HgInPb3Bi in P-6
functional: DFT-LDA
density: 11.58 g/cm3
formation energy with respect to competing phases: 47 meV per atom
electronic DOS g(EF): 0.54 per eV per atom

Cu3In2CmO6 in C2/m
functional: r2SCAN+U
volume: 14.7 Å^3/atom

γ-MnS
functional: r2SCAN meta-GGA
formation energy per atom: -1.12 eV/atom
experiment: MnS (amorphous): formation enthalpy = -51.1 kcal/mol (298 K, precipitated)

Pb4Fe2Cr3Sb3O16 in Cm
functional: r2SCAN+U
modulus of rigidity: 22 GPa
E-modulus: 58 GPa

ScTiTe in Pnma
functional: r2SCAN+rVV10
volume: 20.4 Å^3/atom

Rb4Te3S3 in P1
functional: r2SCAN+rVV10
density: 4.00 g/cm3
formation energy with respect to competing phases: 18 meV per atom
E_coh: 2.95 eV/atom

Mn4Ni2Al3 in I4/mmm
functional: r2SCAN meta-GGA
highest magnetic moment on any atom: 3.75 μB
saturation magnetic polarisation Js: 0.00 T
unsigned degree of spin polarisation at EF: 0.00 %

Cs2Cd5SnSe8 in C2/c, pair: Cd Sn
functional: a learned potential, in random cells that it relaxed and DFT didn't
ordering energy ΔE_ord from a machine-learned interatomic potential, in cells optimised with that potential and not with DFT: 78 meV per atom

CsNiO2 in P-1
functional: r2SCAN+U
formation energy per atom: -1.21 eV/atom

M′-SmTaO4
functional: HSE06 hybrid DFT
remark: 4f levels left out
theoretical band gap: 5.63 eV
experiment: SmTaO4 (monoclinic): optical gap = 3.68 eV (diffuse reflectance)

CsKPdP2 in Cmcm
functional: r2SCAN+rVV10
volume: 27.6 Å^3/atom

LiLa2O3 in Immm
functional: anisotropic Eliashberg theory in PBEsol
Tc (aniso. Eliashberg): 1.1 K

Pr8Ni4O17 in C2
functional: r2SCAN+U
density: 7.30 g/cm3
formation energy with respect to competing phases: 29 meV per atom

CdGa18P18S in R3, treated as non-magnetic
functional: r2SCANh
density: 4.19 g/cm3

LiInSi(10-10) in P63mc
functional: r2SCAN+rVV10
surface energy σ: 0.82 J m-2

Ag2Mg2CdTe4 in C2/m
functional: HSE06 hybrid DFT
theoretical direct gap Eg^dir: 1.00 eV